Simulation summary

r²SCAN and r²SCAN+rVV10 run on BiAsO3 [P21/c] finished: static k value = 18.9
r²SCAN and r²SCAN+rVV10 run on Y₂TeS₂ [Immm] finished: static k value = 13.2
r2SCAN meta-GGA run on antifluorite Li₂Te [Fm3̄m] finished: static k value = 8.1
r2SCAN meta-GGA run on CsSO₃F [P2₁/c] finished: static k value = 5.0
r²SCAN and HSE06 run on Ba7Bi(BO3)6 [R-3] finished: static k value = 12.8
r2SCAN meta-GGA run on NiHfGe [F4̄3m] finished: static k value = 22.1
r²SCAN and HSE06 run on bandylite (CuBO₄H₄Cl) finished: static k value = 6.4
r²SCAN and HSE06 run on PdGeTeO₆ [P3̄1c] finished: static k value = 9.7
r²SCAN+U and HSE06 run on Nb4VO12 [P1] finished: static k value = 37.2
r2SCAN meta-GGA run on ZrBa₄N₄ [P1̄] finished: static k value = 27.0
r²SCAN and r²SCAN+rVV10 run on HfGeS₄ [Cmc2₁] finished: static k value = 10.0
r²SCAN and r²SCAN+rVV10 run on SiSeS [Ima2] finished: static k value = 5.5
r²SCAN and r²SCAN+rVV10 run on Au₂SrGeSe₄ [I222] finished: static k value = 16.8
r²SCAN and HSE06 run on olivine Mn₂GeS₄ finished: static k value = 12.3
r²SCAN+U and HSE06 run on MnAgO₂ [Cmcm] finished: static k value = 9.9
r2SCAN meta-GGA run on MgMoO₄·H₂O [P1̄] finished: static k value = 6.3
r2SCAN meta-GGA run on Cu₂CaGeS₄ [I4̄2m] finished: static k value = 9.9
r2SCAN meta-GGA run on elpasolite ErNaCs₂F₆ finished: static k value = 7.4
r2SCAN meta-GGA run on Al2SiO5 [Pnnm] finished: static k value = 7.0; vs expt.: static permittivity 8.28 (andalusite)
r²SCAN+U+rVV10 and HSE06 run on WCsCl₆ [C2/c] finished: static k value = 6.3
r²SCAN and r²SCAN+rVV10 run on ordered W₀.₅Mo₀.₅Te₁.₅Se₀.₅ [P3m1] finished: static k value = 15.3
r²SCAN+U and HSE06 run on FeO [C2/c] finished: static k value = 15.4; vs expt.: FeO (Fm-3m): static permittivity 14.2 (288 K)
r²SCAN and HSE06 run on BiGdO₄ [P2₁/c] finished: static k value = 18.2
r²SCAN+U and HSE06 run on FeCO₃ [C2/c] finished: static k value = 7.7; vs expt.: FeCO3 (siderite, R-3c): static permittivity 6.78 (average value, mineral powder)
r²SCAN and r²SCAN+rVV10 run on GaSe₂ [P1̄] finished: static k value = 9.4
r2SCAN meta-GGA run on Sr3Ga4O9 [P-1] finished: static k value = 9.3
r²SCAN and r²SCAN+rVV10 run on BaGa2Te2Se2 [Cccm] finished: static k value = 10.3
r2SCAN meta-GGA run on KBiP2S6 [P21] finished: static k value = 14.0
r2SCAN meta-GGA run on Zn₂MgP₂ [P3̄m1] finished: static k value = 25.5
r2SCAN meta-GGA run on SrAg2S2 [I41/amd] finished: static k value = 12.1
r²SCAN and r²SCAN+rVV10 run on Al₄P₆S₁₈ [C2] finished: static k value = 9.0
r2SCAN meta-GGA run on Dy₂O₂CN₂ [P3̄m1] finished: static k value = 10.8